First-principles data

uncovered (111) face of iridium, surface Ir atom (bonded to 9 Ir, and to Br and Ti of the adsorbate; 0.1 Å above the adsorbate-free surface's top heavy atom; one of 3 alike) beside intact adsorbed TiBr4, adsorbate coverage of 0.98 per nm² by RPBE ΔSCF on r2SCAN+rVV10 geometries (remark: its lab check passed, but had no case like this) => Ir 4f7/2 core-level binding energy (CLBE, Fermi-level reference, aligned to one measured peak) 60.56 eV, Ir 4f7/2 binding energy shift relative to the substrate peak -0.25 eV